Calculated properties

| crystal | symmetry | method | ΔHf [eV atom⁻¹] |
|---|---|---|---|
| NbFe2Ni8 | C2/m | PET-OMat-S (machine-learned potential) | -0.11 |